{"formula": "Ga4Te5S", "sg": "Cm", "xc": "DFT (r2SCAN)", "mean atomic volume [Å3/atom]": 33.0}
{"formula": "cubic RbGaH₄", "sg": "F4̄3m, no. 216", "xc": "vdW-DF-cx", "mean atomic volume [Å3/atom]": 17.8}
{"formula": "orthorhombic Sr₂Zn₄InGaGe₂", "sg": "Amm2, no. 38", "xc": "DFT (r2SCAN)", "mean atomic volume [Å3/atom]": 21.0}
{"formula": "tetragonal BaCa₂LaCu", "sg": "P4/mmm, no. 123", "xc": "optB88-vdW", "mean atomic volume [Å3/atom]": 37.4}
{"formula": "cubic La₃AlO", "sg": "Pm3̄m, no. 221", "xc": "optB88-vdW", "mean atomic volume [Å3/atom]": 26.1}
{"formula": "triclinic HfZrTiTeS₅", "sg": "P1, no. 1", "xc": "HSE06+D3(BJ)", "mean atomic volume [Å3/atom]": 21.8}
{"formula": "GeSnSTe", "sg": "C2/m", "xc": "DFT (PBEsol)", "mean atomic volume [Å3/atom]": 24.6}
{"formula": "Hg3SSe2", "sg": "P3m1", "xc": "DFT (r2SCAN)", "mean atomic volume [Å3/atom]": 28.5}
{"formula": "orthorhombic Ge₂Sn₅C", "sg": "Amm2, no. 38", "xc": "hybrid DFT (HSE06)", "mean atomic volume [Å3/atom]": 27.3}
{"formula": "monoclinic Mg₃ZnCd", "sg": "Cm, no. 8", "xc": "HSEsol", "mean atomic volume [Å3/atom]": 20.7}
{"formula": "tetragonal RuRhSn₄", "sg": "I422, no. 97", "xc": "TM", "mean atomic volume [Å3/atom]": 19.2}
{"formula": "hexagonal CaPtP", "sg": "P6₃/mmc, no. 194", "xc": "rev-vdW-DF2", "mean atomic volume [Å3/atom]": 19.8}